1. Ti2CN (I41/amd), Ru migration by the vacancy mechanism, an ordered alloy, on Ti's site, paired with a vacancy of Ti: HSE06 on r2SCAN geometries (remark: not checked against measurements; a hybrid on so coarse a k-mesh is unreliable in a metal; activation energies built on it missed their lab check) activation energy for migration in three dimensions 4.10 eV
2. bond-breaking step that turns adsorbed COOH into adsorbed CO₂ plus hydrogen adatom on Co/Si-terminated CoSi(100): rev-vdW-DF2 oxygen-hydrogen distance in the activated complex (bond being broken) 1.41 angstrom, ν‡ (magnitude of the imaginary frequency, fixed slab) 1466 cm^-1, q_ads(TS), net Bader charge -0.93 e, ZPE difference between transition state and initial state -0.21 eV
3. amorphous InGaZnO4 (cooled at 270 K/ps), O atom (bonded to 2 In and 2 Ga at 1.88 to 2.35 Å), defect-free, quenched sample 6: r²SCAN (remark: such values missed their lab check; a learned potential made the glass) ¹⁷O NMR quadrupolar coupling parameter C_Q 3.53 MHz, asymmetry parameter of the nuclear quadrupole interaction 0.51
4. trinickel aluminide (#221), boron trapped by the aluminum vacancy, nearest neighbors of B: 8 Ni: r2SCAN+rVV10 on rescaled r2SCAN geometries (remark: not checked against measurements; run without spin, though r2SCAN would give the crystal moments) interstitial B–vacancy binding energy without zero-point correction (positive = attractive) 0.63 eV, energy released when the vacancy captures an interstitial B atom (positive if exothermic, with r²SCAN zero-point correction) 0.71 eV
5. the aqueous cleavage of the Si-C bond of Si(CH2SiH3)2F-CH2SiH3 (a cluster model of SiC or SiCO) by water, 3 further explicit waters, in pure water, associative path: r2SCAN-D4/SMD//B3LYP-D4 (remark: this method missed its lab check) free energy of activation ΔG_act (25 °C, max. rise from reactants or any prior minimum) 169.5 kJ mol⁻¹, log10 of the Eyring rate constant per bond (s⁻¹) in pure water at 25 °C -16.9
6. loss of one H atom from adsorbed HCOOH to the Mo(110) surface, leaving HCOO* and H*, at an oxygen precoverage of 6.2 atoms per nm², in-plane cell area 1.12 nm²: optB88-vdW//rev-vdW-DF2 (remark: the same calculation in rev-vdW-DF2 missed its lab check on clean surfaces' barriers; the layer rearranges into a higher form than its reference, and a lower one may exist; the barrier may be too high, as the path starts above the reactants' lowest state) intrinsic activation energy of the surface step, from the adsorbed reactant 0.49 eV
7. La₃ZrSb₅ (#193), relaxed using the r2SCAN functional: r2SCAN+SOC (remark: without dispersion, so weakly bound layers or chains may lie too far apart) ⟨vF⟩ 6.44 ×10⁵ m/s
8. initially bare TiN(100), after adsorbing 5.6 Cl per nm², reaction HCl(g) → Cl(surface) + 1/2 H2(g), 0.71 nm² cell: rev-vdW-DF2//r2SCAN+rVV10 (remark: not checked against measurements) ΔEr averaged over coverage from 0 to this value -1.44 eV
9. adsorbed PH₂ on Al/Ir-terminated IrAl(110): r2SCAN+rVV10//rev-vdW-DF2 (remark: the same calculation in rev-vdW-DF2 missed its lab check) formation energy referenced to gas-phase PH₃ and H₂ -2.28 eV
10. H-covered W(110) at a coverage of 1.2 H atoms/nm², starting from the clean surface, surface area of 0.85 nm² per cell: RPBE//r2SCAN+rVV10 (remark: r2SCAN+rVV10 missed its lab check on level shifts) surface work function 4.62 eV, ΔΦ relative to the unmodified surface -0.02 eV
11. otherwise H-passivated 4H-SiC(11-20), reaction H2O(g) → OH* + H* (dissociative adsorption; OH goes to the Si atom and H to the C atom) at two bonded surface atoms (bare Si and bare C), A = 1.07 nm² per surface cell: ωB97M-V//r2SCAN+rVV10 (remark: r2SCAN+rVV10 missed its lab check on barriers) activation barrier relative to the adsorbed state 0.19 eV, energy of the transition state above the separated reactants -0.92 eV, ΔE‡_rev 3.16 eV
12. Ca-doped polar orthorhombic HfO₂ (Pca2₁) with Ca on 3.12% of cation sites and charge-compensating vacancies on 1.56% of O sites, one Hf₃₁CaO₆₃ quasi-random supercell as a single-domain (111) film, equibiaxial strain of -1%, Voigt axes set with 1 on the long axis and 3 on the polarization vector counted from the fluorite structure: r2SCAN+rVV10 (remark: not checked against measurements) d33,f (clamped film, out-of-plane) -2.41 pm/V
13. (101) surface of α-cristobalite SiO₂ with a single-silanol density of 4.9 nm⁻², C atom (in C9H23HfN3; bonded to 3 H and N; C-N 1.45 Å; one of 2 alike) of the adsorbed product of the step O-Hf(NEtMe)3* + H → O-Hf(NEtMe)2(NMeCHMe)* + H2 (earlier: Hf(NEtMe)4 binds at O-H and loses NEtMe as HNEtMe), adsorption density 0.61 nm⁻²: PBEsol ΔSCF on r2SCAN+rVV10 geometries (remark: its lab check passed, but had no case like this; the product may have lower forms) BE(C 1s) relative to E_vac of the surface prior to adsorption (single-line experimental calibration) 290.57 eV
14. gaseous SiFClI2, name: chlorofluorodiiodosilane: binary-encounter-Bethe (BEB) theory on Hartree-Fock orbitals with an ωB97M-V threshold (remark: not checked against measurements) k_ion (Maxwellian electrons, kBT = 2 eV) 4.9e-16 m³/s, k_ion (Maxwellian electrons, kBT = 3 eV) 4e-15 m³/s, k_ion (Maxwellian electrons, kBT = 5 eV) 2.5e-14 m³/s, k_ion (Maxwellian electrons, kBT = 10 eV) 1.2e-13 m³/s
15. isolated neutral Ne–Sb diatomic system, b = 0 trajectory on the lowest electronic state found, as a function of relative translational energy: scalar-relativistic Hartree-Fock (remark: not checked against measurements) internuclear separation at closest approach for E = 1 eV 2.401 angstrom, internuclear separation at closest approach for E = 3 eV 1.989 angstrom, internuclear separation at closest approach for E = 10 eV 1.533 angstrom, internuclear separation at closest approach for E = 30 eV 1.248 angstrom, internuclear separation at closest approach for E = 100 eV 0.982 angstrom, internuclear separation at closest approach for E = 300 eV 0.735 angstrom
16. Ru (P63/mmc), cleavage through a sheet of Sc on Ru sites in the (0001) plane, 3.95 Sc per nm² or 1 per 4 primitive cells of the plane, neutral cell, cut between atomic planes 2.13 Å apart: RPBE on rescaled r2SCAN geometries (remark: not checked against measurements) change in rigid work of separation per Sc atom relative to the pure crystal -0.75 eV, critical stress σc for rigid cleavage, estimated at the r²SCAN peak-stress opening 30.6 GPa, relative change in maximum cleavage stress with respect to the pristine crystal, estimated at the separation where the r²SCAN traction peaks -12.5 %
17. MoC (P-6m2), Ru migration by the vacancy mechanism, on Mo's site, paired with a vacancy of Mo: r²SCAN (remark: not checked against measurements) Eb(solute–vacancy), with Eb > 0 for attraction 0.30 eV
18. bare (0001) face of beta-Si₃N₄, C atom (bonded to H, 2 C and Ru; one of 8 alike) of intact adsorbed RuCp2, adsorption density 0.67 nm⁻²: HSE06 ΔSCF on r2SCAN+rVV10 geometries (remark: its lab check passed, but had no case like this; the surface is metastable, as it has a lower form; partly dissociated, with a bond stretched by over 18%) BE(C 1s) relative to E_vac of the surface prior to adsorption (single-line experimental calibration) 291.52 eV
19. gaseous GeMeF, name: fluoro(methyl)germanium: ωB97M-V without VV10//ωB97X-D3(BJ) permanent electric dipole moment 2.23 D
20. MgO (Fm-3m), vacancy of Mg next to a vacancy of Mg, in its lowest form at each charge: DD-r2SCAN (remark: the pair may not be bound; not checked against measurements) relaxation volume of the defect with charge -3, electron chemical potential at the VBM 10.5 Å^3, relaxation volume at charge -3, Fermi level at the bottom of the conduction band -20.6 Å^3
21. gaseous Ga(tBu), name: (tert-butyl)gallium: CCSD(T)//ωB97X-D3(BJ) VIE 7.26 eV
22. native cobalt oxide, modelled as wurtzite CoO(0001) with 5.7 bridging OH/nm², reaction O-H* + Ru(tmm)(CO)3 → O-Ru(CO)3(tmm·H)* (Ru(tmm)(CO)3 = tricarbonyl(trimethylenemethane)ruthenium) at a full inhibitor layer of acetic acid (bound by AcOH + OH* → C2H3O2* + H2O; 5.7 per nm²), less one molecule per cell,, 1.40 nm² supercell, gas pressure 10 Pa: transition-state theory on rev-vdW-DF2//r2SCAN+rVV10 (remark: not checked against measurements; a higher saddle may lie on the way; an unconfirmed saddle; other bonds change too; this method nearly closes the oxide's gap; with estimated vibrations) log10(k_−1/s⁻¹) for the reverse step at 250 °C -4.0
23. Sc-doped polar orthorhombic Hf₀.₅Zr₀.₅O₂ (Pca2₁) with Sc on 6.25% of cation sites and charge-compensating vacancies on 1.56% of O sites, (111) epitaxial film, biaxial strain of +2%, alloy modelled by one Hf₁₅Zr₁₅Sc₂O₆₃ SQS, spatially uniform switching where the spacer layers turn polar and the polar layers turn into spacers: r2SCAN+rVV10 (remark: this method missed its lab check; real films switch at far lower fields) intrinsic coercive field from max. dE/dP along the path, forward switching 8.2 MV/cm, intrinsic coercive field from max. dE/dP along the path, backward switching 8.4 MV/cm
24. bixbyite indium oxide (#206), Cu_{In}, In site in a shell of 6 O, mean radius 2.18 Å, charge states 0 and -1 with net moments of 2 μB and 1 μB respectively, the -1 state being metastable: r²SCAN (remark: one charge would lose its carrier to a band; from an extrapolated curve; such barriers missed their lab check, and real ones can be far lower) activation barrier for capture of an electron at charge 0, Marcus model 0.21 eV
25. wurtzite gallium nitride, Na_{Ga}, charge q = 0, electron spin 1, symmetry ≈ Cs: DD-PBE0 on HSE06 geometries N↑ − N↓ summed over all Ga atoms -0.04 electrons, N↑ − N↓ summed over all N atoms 1.99 electrons, N↑ − N↓ summed over all Na atoms 0.05 electrons
26. an extra K atom in amorphous WO3, charge +1, mean over cells: r²SCAN (remark: a learned potential made the glass) q_Bader(K) at the starting point of migration 0.94 e, net spin moment at the start of migration 0 Bohr magnetons, dNN(K) in the initial state of migration 2.63 angstrom, initial-state strain energy of the glass matrix for migration 0.15 eV
27. the reaction CH3F* → CH3* + F* on Al-terminated Al3Ti(110): r2SCAN+rVV10//rev-vdW-DF2 (remark: not checked against measurements) ΔrE for separately adsorbed species -1.91 eV
28. amorphous phase of Al₂O₃, reaction Al-O + CH3OH → Al-OCH3 + H-O of one molecule with one Al-O bond, at one 1.91 Å bond picked as typical, with the attacked Al bonded to 5 O, and the leaving O to 4 Al at angles of 91°, 92° and 156° to the bond, at the transition state: r2SCAN+rVV10 (remark: a learned potential made the glass; other bonds change too; the attacked bond doesn't fully break) atoms-in-molecules (AIM) charge on the Al undergoing attack 2.51 e, AIM charge on the departing oxygen atom -1.58 e, Bader effective charge of the O atom originating from the molecule -1.34 e, Bader charge q(H) of the transferred atom 0.62 e
29. zinc-blende SiGe (F-43m), B on Ge's site next to Sb on Si's site, an ordered alloy, in its lowest form at each charge: HSE06 (remark: not checked against measurements) change in defect formation energy at -1.5% volumetric strain under hydrostatic deformation, charge state 0 -72 meV, change in defect formation energy at +1.5% volumetric strain under hydrostatic deformation, charge state 0 69 meV, change in defect formation energy at -2% biaxial strain in the (001) plane, most favorable orientation, charge state 0 -127 meV, change in defect formation energy at +2% biaxial strain in the (001) plane, most favorable orientation, charge state 0 116 meV, formation enthalpy change of the defect in charge state 0 with uniaxial loading along [110] to -1% strain, preferred orientation -36 meV, formation enthalpy change of the defect in charge state 0 with uniaxial loading along [110] to +1% strain, preferred orientation 23 meV
30. SiH2Cl adsorbed on Si-terminated CoSi2(111) precovered with 4.0 (Cp) per nm², in-plane cell area 1.49 nm²: rev-vdW-DF2 (remark: the surface itself rearranges) shortest Si-Si bond length at the adsorbate/surface interface 2.27 angstrom, d_min(Si–Co), adsorbate Si to surface Co 2.31 angstrom, d_min(H–Co), adsorbate H to surface Co 1.58 angstrom, longest Si-H bond length in the adsorbate 1.71 angstrom, Si–Cl bond length in the adsorbate 2.12 angstrom
31. the gas-phase dissociative ionization e⁻ + Ta(NEt2) → Ta + NEt2⁺ (rearranged) + 2 e⁻: B2GP-PLYP-D3(BJ)//ωB97X-D3(BJ) (remark: not checked against measurements; spin-contaminated; an atom's spin-orbit lowering may be too small) thermochemical reaction threshold ΔE(0 K) 8.65 eV
32. amorphous SiBCN with 8% H (modelled as Si28B24N54C8H10), one CH4 molecule, at one cell's lowest site, centred 2.61 Å from the nearest atom of the undisturbed glass, closest contact H to H 2.04 Å: PBE0-D3(BJ) on r2SCAN+rVV10 geometries (remark: not checked against measurements; the glass is a bond-switching model; bonds of the glass change; for the intact gas, which may also react with the glass; counted from a lower form of the glass) incorporation energy E_inc (free-gas reference, negative means bound) -0.16 eV